Simulation summary

Calculations on Sr2AuAs in Fm-3m with DFT (r2SCAN) yield a calculated electronic band gap of 0.75 eV.